We ran PBEsol on the solute Bi on the (111) surface of Cu (space group Fm-3m) (unreconstructed, with the A step (close-packed, with a square microfacet), on the vicinal (557) surface with terraces 12.4 Å wide, one Bi per 7.6 Å of step, with Bi attached to the step as an adatom) (remark: converged only to about 0.04 eV) and found that its work-function shift Δφ with respect to the clean surface is -0.08 eV.
We ran HSE06 on polar orthorhombic (Pca21) ZrO$_{2}$ with Ca on 6.25% of the cation sites and Nb on 12.5% of the cation sites (zero external stress, one Zr$_{26}$Nb$_{4}$Ca$_{2}$O$_{64}$ SQS supercell, one domain, index 1 for the long axis and 3 for the polar axis, pointing along P relative to fluorite) (remark: not checked against measurements) and found that its 33 component of the piezoelectric strain tensor d is -0.8 pm/V, its 31 component of the piezoelectric strain tensor d is -8.0 pm/V, its 32 component of the piezoelectric strain tensor d is -2.8 pm/V, its 15 component of the piezoelectric strain tensor d is -4.6 pm/V, its 24 component of the piezoelectric strain tensor d is 11.4 pm/V and its effective d33,f of a film clamped by its substrate, along c is -3.49 pm/V.
When the reaction CH3OH* → CH2OH* + H* on Ru(0001) precovered with 9.8 CO per nm² (1.02 nm² cell) is calculated with harmonic transition-state theory on RPBE//rev-vdW-DF2, the log10 of the forward rate constant in s⁻¹ at 200 °C is -0.5, the log10 of the forward rate constant in s⁻¹ at 300 °C is 1.8, the log10 of the forward rate constant in s⁻¹ at 400 °C is 3.4 and the log10 of the backward rate constant in site⁻¹ s⁻¹ at 300 °C and unit coverages is 5.9.
When gaseous EtPO3H2 (name: ethylphosphonic acid) is calculated with G0W0@ωB97X-D3(BJ)//ωB97X-D3(BJ) (remark: not checked against measurements), the binding energy of occupied level 14 counted down from the HOMO, degenerate levels counted once is 20.2 eV, the binding energy of occupied level 15 counted down from the HOMO, degenerate levels counted once is 22.1 eV, the binding energy of occupied level 16 counted down from the HOMO, degenerate levels counted once is 25.1 eV, the binding energy of occupied level 17 counted down from the HOMO, degenerate levels counted once is 30.0 eV, the binding energy of occupied level 18 counted down from the HOMO, degenerate levels counted once is 32.4 eV and the binding energy of occupied level 19 counted down from the HOMO, degenerate levels counted once is 33.6 eV.
We ran DD-PBE0 on HSE06 geometries on W on Ga's site in InGaZnO4 (space group P2/m) (Ga and Zn ordered in rows, charge +1, spin 1, about Cs symmetry, nucleus: W with 5 O at 1.88 to 2.14 Å, part of the defect and with the most spin) (remark: transition-metal guests' couplings missed their lab check; the orbital term is left out, and may be large; the isotropic part lacks core polarization) and found that its axial part b of the tungsten-183 hyperfine interaction (A∥ = a$_{iso}$ + 2b) is 16.2 MHz.
We ran LDA on r2SCAN+rVV10 geometries on a t-Hf$_{0.5}$Zr$_{0.5}$O$_{2}$ (101) slab in vacuum (P42/nmc, 5 cation layers) (hkl relative to a 3.6 Å × 3.6 Å × 5.2 Å cell, alternating Hf and Zr cation planes, each surface covered with 5 H$_{2}$O per 45 Å² cell) (remark: the same calculation in r2SCAN+rVV10 missed its lab check; the bare film is only metastable; it may have no barrier to the lower form; only metastable) and found that its integral adsorption energy per H$_{2}$O, starting from the uncovered film (negative for exothermic uptake) is -1.401 eV.
When a Ga atom (with a share of the trapped electrons; neighbours O at 1.86, 1.89 and 1.91 Å; nearest metal Ga at 2.67 Å; 1.63 Å from the defect) at an O vacancy (charge 0; the missing O was bonded to 3 Ga; nearest metals Ga at 1.6 Å, Ga at 1.7 Å, Ga at 2.3 Å, Ga at 2.9 Å and Ga at 3.1 Å) in amorphous indium gallium oxide with an atomic In:Ga ratio of 1:2 is calculated with LAK ΔSCF on r2SCAN geometries (remark: not checked against measurements; a learned potential made the glass), the Ga 2p XPS binding energy shift vs. the mean over Ga atoms in the defect-free film is -0.33 eV.
We ran ωB97M-V//ωB97X-D3(BJ) on the gas-phase dissociation Pt(OH)(Me-amd)⁺ → Pt(OH) + Me-amd⁺ (rearranged) (Me-amd: N,N'-dimethylacetamidinato) (remark: not checked against measurements) and found that its 0 K dissociation energy is 4.52 eV.